HSE06 on r²SCAN geometries gives platinum replacing germanium at the Shockley partial of 30° character in germanium in Fd-3m (Burgers vector 1/6⟨112⟩, line along ⟨110⟩, glide plane (111), core structure: glide set, with its core atoms paired along the line, one defect per 16.1 Å of line) (remark: the same calculation in r2SCAN missed its lab check in Si; an electronic state is unsure) a binding energy to the dislocation (positive if they attract, Fermi level at mid-gap, charge -1 at the core and 0 in the bulk) of 1.11 eV, a binding energy to the dislocation (positive if they attract, charge 0) of 1.02 eV and a binding energy to the dislocation (positive if they attract, charge -1) of 1.19 eV.
r²SCAN predicts that interstitial O at the Ga core of the vacancy-type Frank partial dislocation in gallium monoarsenide in F-43m (b = 1/3⟨111⟩, line direction ⟨110⟩, stacking fault on (111), lowest-energy core structure found, one defect per 16.0 Å of dislocation line) (remark: this method missed its lab check in Si) has a binding energy to the dislocation (positive if they attract, charge 0) of 1.44 eV and a binding energy to the dislocation (positive if they attract, charge -2) of 2.03 eV.
r²SCAN predicts that S_Si at the 60° perfect dislocation in elemental silicon in Fd-3m (Burgers vector 1/2⟨110⟩, line along ⟨110⟩, glide plane (111), core structure: glide set, with a 5/7 ring and its core atoms paired along the line, one defect per 15.4 Å of line) (remark: this method missed its lab check; the clean dislocation would itself be charged) has a binding energy to the dislocation (positive if they attract, Fermi level at mid-gap, charge 0 at the core and +1 in the bulk) of 1.76 eV.
r²SCAN on PBEsol geometries gives Sb replacing W at a ⟨100⟩ dislocation of edge character in wolfram in Im-3m (Burgers vector b = ⟨100⟩, ξ = ⟨011⟩, glide on (011), linear defect density of 1 per 8.9 Å) (remark: this method missed its lab check) a binding energy to the dislocation (positive if they attract) of 2.28 eV.
r²SCAN gives substitutional Mg on the Ga site at the P core of the Lomer edge dislocation in gallium monophosphide in F-43m (Burgers vector 1/2⟨110⟩, line along ⟨110⟩, glide plane (001), core structure: 5/7 ring, one defect per 15.4 Å of line) (remark: this method missed its lab check in Si; includes the potential of a charged line, which depends on the cell; the crystal between the cell's cores is strongly sheared) a binding energy to the dislocation (positive if they attract, Fermi level 0.34 eV above the valence band) of 1.36 eV and a binding energy to the dislocation (positive if they attract, Fermi level 1.14 eV above the valence band) of 1.36 eV.
HSE06 on r²SCAN geometries predicts that substitutional V on the Si site at the Si core of a Lomer dislocation in carborundum in F-43m (Burgers vector 1/2⟨110⟩, line along ⟨110⟩, glide plane (001), core structure: 5/7 ring, one defect per 12.3 Å of line) (remark: the same calculation in r2SCAN missed its lab check in Si; the crystal between the cell's cores is strongly sheared) has a binding energy to the dislocation (positive if they attract, Fermi level 0.34 eV above the valence band) of 0.61 eV and a binding energy to the dislocation (positive if they attract, Fermi level 2.18 eV above the valence band) of 1.43 eV.
HSE06 on r²SCAN geometries predicts that Cu on Al's site at the Al core of the 90° Shockley partial in AlAs in F-43m (Burgers vector 1/6⟨112⟩, line along ⟨110⟩, glide plane (111), core structure: glide set, with the double-period reconstruction, one defect per 16.1 Å of line) (remark: the same calculation in r2SCAN missed its lab check in Si) has a binding energy to the dislocation (positive if they attract, charge 0) of 2.23 eV.
dielectric-dependent r²SCAN hybrid on r²SCAN geometries predicts that Mn_In at the P core of the 90° Shockley partial dislocation in indium monophosphide in F-43m (Burgers vector 1/6⟨112⟩, line along ⟨110⟩, glide plane (111), core structure: glide set, with the double-period reconstruction, one defect per 16.7 Å of line) (remark: the same calculation in r2SCAN missed its lab check in Si; includes the potential of a charged line, which depends on the cell) has a binding energy to the dislocation (positive if they attract, charge -1) of 0.56 eV.
r²SCAN predicts that nitrogen replacing carbon at the Shockley partial of 90° character in carbon in Fd-3m (Burgers vector 1/6⟨112⟩, line along ⟨110⟩, glide plane (111), core structure: glide set, with the double-period reconstruction, one defect per 10.1 Å of line) (remark: this method missed its lab check in Si) has a binding energy to the dislocation (positive if they attract, Fermi level at mid-gap, charge 0 at the core and +1 in the bulk) of 1.62 eV, a binding energy to the dislocation (positive if they attract, charge +1) of 0.41 eV, a binding energy to the dislocation (positive if they attract, charge 0) of 2.23 eV and a binding energy to the dislocation (positive if they attract, charge -1) of 3.16 eV.
RPBE on PBEsol geometries gives substitutional Nb (Ta site) at the 1/2⟨111⟩ dislocation of screw character in elemental tantalum in Im-3m (slip vector 1/2⟨111⟩, line sense along ⟨111⟩, one defect per 8.5 Å of dislocation length) (remark: the same calculation in r2SCAN missed its lab check; only the best place tried, as it's hardly bound or is repelled) a binding energy to the dislocation (positive if they attract) of 0.01 eV.
r²SCAN predicts that interstitial Be at the Sb core of the 30° Shockley partial in GaSb in F-43m (Burgers vector 1/6⟨112⟩, line along ⟨110⟩, glide plane (111), core structure: glide set, with its core atoms paired along the line, one defect per 17.3 Å of line) (remark: this method missed its lab check in Si) has a binding energy to the dislocation (positive if they attract, charge 0) of 0.84 eV.
r²SCAN gives Cu substituting for Ga at an a-type threading edge dislocation (TED) in gallium mononitride in P63mc (Burgers vector 1/3⟨11-20⟩, line along [0001], glide plane (1-100), core structure: 8 ring, one defect per 10.4 Å of line) (remark: this method missed its lab check in Si; the clean core has a lower form, which was corrected for) a binding energy to the dislocation (positive if they attract, charge -1) of 1.69 eV, a binding energy to the dislocation (positive if they attract, charge 0) of 1.92 eV and a binding energy to the dislocation (positive if they attract, charge -2) of 1.93 eV.
HSE06 on r²SCAN geometries gives Cd substituting for Al at an a-type threading edge dislocation (TED) in aluminium nitride in P63mc (Burgers vector 1/3⟨11-20⟩, line along [0001], glide plane (1-100), core structure: 4 ring, one defect per 10.0 Å of line) (remark: the same calculation in r2SCAN missed its lab check in Si; the clean core has a lower form, which was corrected for) a binding energy to the dislocation (positive if they attract, Fermi level 0.5 eV above the valence band) of 2.66 eV and a binding energy to the dislocation (positive if they attract, Fermi level 3.72 eV above the valence band) of 2.21 eV.
RPBE on PBEsol geometries predicts that interstitial Cl at the 1/2⟨110⟩ 60° dislocation in Pt in Fm-3m (Burgers vector 1/2⟨110⟩, line along ⟨110⟩, glide plane (111), one defect per 8.3 Å of line) (remark: the same calculation in r2SCAN missed its lab check in other metals) has a binding energy to the dislocation (positive if they attract) of 3.81 eV.
r²SCAN predicts that Te on Sb's site at the Sb core of the 30° Shockley partial in AlSb in F-43m (Burgers vector 1/6⟨112⟩, line along ⟨110⟩, glide plane (111), core structure: glide set, with its core atoms paired along the line, one defect per 17.5 Å of line) (remark: this method missed its lab check in Si; the core shifts or is rebuilt, so it depends on the defects' spacing; includes the potential of a charged line, which depends on the cell) has a binding energy to the dislocation (positive if they attract, Fermi level at mid-gap, charge -1 at the core and +1 in the bulk) of 1.02 eV and a binding energy to the dislocation (positive if they attract, charge +1) of -0.04 eV.
GGA-PBEsol predicts that B interstitial at the 1/3⟨11-20⟩{1-100} edge dislocation in zirconium in P63/mmc (b = 1/3⟨11-20⟩, line direction [0001], slip plane (1-100), one defect per 10.2 Å of dislocation line) (remark: the same calculation in r2SCAN missed its lab check in other metals) has a binding energy to the dislocation (positive if they attract) of 0.20 eV.
HSE06 on r²SCAN geometries gives Fe_B substitutional defect at a 30° Shockley partial with B core in boron monoarsenide in F-43m (Burgers vector 1/6⟨112⟩, line along ⟨110⟩, glide plane (111), core structure: glide set, with its core atoms paired along the line, one defect per 13.5 Å of line) (remark: the same calculation in r2SCAN missed its lab check in Si) a binding energy to the dislocation (positive if they attract, Fermi level 0.12 eV above the valence band) of 1.39 eV and a binding energy to the dislocation (positive if they attract, Fermi level 1.16 eV above the valence band) of 0.74 eV.